When a (10-11)-oriented surface of RhCo in R-3m (t_film = 4.5 Å) is calculated with GGA-PBE, the electron work function is 4.58 eV.
We ran GGA-PBEsol on a (010)-oriented surface of ScVB₂ in P2₁/m (t_film = 6.1 Å) and found that its electron work function is 3.66 eV.
When a slab cut parallel to the (001) plane of YSb (thickness t ≈ 9 Å) is calculated with GGA-PBE, the electron work function is 3.91 eV.
When a (010)-oriented surface of PdNiGeSi in Pmc2₁ (t_film = 11.9 Å) is calculated with r²SCAN, the electron work function is 4.25 eV.
We ran HSE on a sheet of TiSnS2Se2 (remark: doubtful) and found that its electron work function is 6.04 eV.
We ran DFT-LDA on a sheet of Zr2S2SeTe in Pm (2 layers) and found that its electron work function is 5.23 eV.
We ran PBE+D3(BJ) on a two-dimensional (2D) nanosheet of orthorhombic AgF₂ (1L) and found that its electron work function is 7.16 eV.
When the (11-20) surface of CoAl in P-6m2 (8.1 Å film) is calculated with DFT-LDA, the electron work function is 4.16 eV.
When a slab cut parallel to the (111) plane of Au (roughly 12 Å in thickness, outermost Au sites occupied by Pt) is calculated with AM05, the electron work function is 5.82 eV.
When the (100) surface of WMoN2 in Imm2 (4.3 Å film) is calculated with GGA-PBEsol, the electron work function is 4.31 eV.
When a (11-20)-oriented surface of HfNb₂VC₄ in R3m (t_film = 6.3 Å) is calculated with GGA-PBE, the electron work function is 3.83 eV.
When a phosphorus substitutional on sulfur (next to 3 Sb) in a sheet of Bi₂Sb₂S₃Te₃ (1-in-6 replacement) is calculated with HSE (remark: doubtful), the electron work function is 5.60 eV.
When a slab cut parallel to the (010) plane of PdAuSn₈ (thickness ≈ 12 Å, indices referred to the ordered cell, Ge substituted for the outermost Sn) is calculated with rev-vdW-DF2, the electron work function is 4.44 eV.
We ran optB86b-vdW on a (100)-oriented surface of WGe₂ in I4/mmm (t_film = 6.7 Å) and found that its electron work function is 4.94 eV.
We ran r²SCAN on a (110)-oriented surface of IrCoAl₂ in Fm-3m (t_film = 8.3 Å) and found that its electron work function is 5.02 eV.
When a two-dimensional (2D) nanosheet of ZrMoSe₄ in Cm (1L) is calculated with PBE+D3(BJ), the electron work function is 5.60 eV.
We ran DFT-LDA on a two-dimensional (2D) nanosheet of TaSnS₂Se₂ in Pm (1L) (remark: doubtful) and found that its electron work function is 5.62 eV.
We ran WC on the (100) surface of ZrCuSi2 in P4/nmm (3.7 Å film) and found that its electron work function is 4.54 eV.
We ran GGA-PBE on a (10-10)-oriented surface of NiCu₂Al₃ in P-3m1 (t_film = 3.6 Å) and found that its electron work function is 4.13 eV.
We ran r²SCAN on a neutral lead-on-silicon antisite in a sheet of Pb₃SiC₂ (24-atom simulation cell) (remark: doubtful) and found that its electron work function is 4.22 eV.
When Br substituting for Se (site 1 of 4) in a sheet of Sb3GaSe4Te2 (1 in 8) is calculated with GGA-PBE (remark: doubtful), the electron work function is 4.21 eV.
We ran optB88-vdW on a (001)-oriented surface of PtPb₄ in Ccce (t_film = 10.0 Å) and found that its electron work function is 3.94 eV.
We ran GGA-PBEsol on a (100) film of Pt2GeSi (about 7 Å thick (on the ordered crystal's own axes)) and found that its electron work function is 4.85 eV.
We ran HSEsol on a manganese substitutional on bismuth in a sheet of BiSbSe₃ (25% Mn-doped) (remark: doubtful) and found that its electron work function is 6.01 eV.